TlRbSn2I6 (P4/mmm), on the lattice of CsRbSn2I6 | HSE06 hybrid DFT | calculated band gap: 1.02 eV